Computed values

rhombohedral SnY₂CaO₆ [R3] by DFT-LDA → volume 13 Å³/atom